Computed values

When TaHf<sub>4</sub>C<sub>5</sub> (space group I4/m) is calculated with DFT-PBEsol (remark: without LO-TO splitting), the ω<sub>max</sub>(Γ) is 645 1/cm. When La3Mn2N3P2 (space group I4/mmm) is calculated with DFT-PBEsol (remark: without LO-TO splitting), the ω<sub>max</sub>(Γ) is 755 1/cm.